Simulation summary

According to PBEsol, the K-Cd-Bi compound K4CdBi2 (#166) has an elastic stiffness constant C33 of 27.60 GPa, an elastic stiffness constant C44 of 2.65 GPa, a VRH Poisson's ratio of 0.306, a longitudinal sound velocity v_l (polycrystalline) of 2.311 km/s, a polycrystalline transverse sound velocity of 1.220 km/s and a Θ_D (elastic) of 113.6 K.